[DFT (PBEsol)] TiMo3C2N2 in P-3m1, Se substituting for C, 1 in 8: electronic density of states near the Fermi level (within about 0.4 eV) = 0.354 states/eV per atom
[DFT (PBEsol)] GeCu2O4 in Fddd, Al_Ge center, 1 in 4: electronic density of states near the Fermi level (within about 0.4 eV) = 0.494 states/eV per atom
[DFT (PBEsol)] WMoRu6 in P-6m2, Ag substituting for Ru (site 1 of 2), 8.33% Ag: electronic density of states near the Fermi level (within about 0.4 eV) = 0.825 states/eV per atom
[DFT (PBEsol)] D024 HfPd3 in P63/mmc, neutral Pd-on-Hf antisite (site 2 of 2), 32-atom cell: electronic density of states near the Fermi level (within about 0.4 eV) = 0.304 states/eV per atom
[PBE+D3(BJ)] SnGe4C in Cm: electronic density of states near the Fermi level (within about 0.4 eV) = 0.138 states/eV per atom
[rev-vdW-DF2] WSnSe4 in P-6m2 (remark: doubtful: the average over energy may be far from the value at the Fermi level itself, and can even change the other way): electronic density of states near the Fermi level (within about 0.4 eV) = 0.293 states/eV per atom
[AM05] WSi2 in Fmmm: electronic density of states near the Fermi level (within about 0.4 eV) = 0.135 states/eV per atom
[DFT (PBE)] WN(10-10) surface in P6_3mc, 7.5 Å film: electronic density of states near the Fermi level (within about 0.4 eV) = 0.569 states/eV per atom
[GFN1-xTB (tight binding)] WNbSSe3 in P3m1 (remark: doubtful: it relaxed to a cell whose proportions differ from the given one's by over 8%): electronic density of states near the Fermi level (within about 0.4 eV) = 0.552 states/eV per atom
[DFT (PBEsol)] Al3PtNiRu in C2/m: electronic density of states near the Fermi level (within about 0.4 eV) = 0.380 states/eV per atom, mixing enthalpy with respect to Cmmm RuNi2Al3 and Cmmm RuPt2Al3 = 8.815 meV per atom
[revPBE] Al5W in P6_322: electronic density of states near the Fermi level (within about 0.4 eV) = 0.177 states/eV per atom
[DFT (PBEsol)] Sn3C2Ge in P6_3mc: electronic density of states near the Fermi level (within about 0.4 eV) = 0.225 states/eV per atom
[rev-vdW-DF2] Cd3S2Se in P-3m1: electronic density of states near the Fermi level (within about 0.4 eV) = 0.243 states/eV per atom
[DFT (PBEsol)] Ta2F in Fmmm, neutral V_Ta center, 36-atom cell: electronic density of states near the Fermi level (within about 0.4 eV) = 0.622 states/eV per atom
[DFT (PBEsol)] A15 OsMo3: electronic density of states near the Fermi level (within about 0.4 eV) = 0.957 states/eV per atom
[DFT (PBEsol)] NiAs-type CrTe(11-20) surface, 8.2 Å film: electronic density of states near the Fermi level (within about 0.4 eV) = 0.466 states/eV per atom, spin polarization near the Fermi level = 75.43 %, maximum site-projected spin moment = 4.202 Bohr magnetons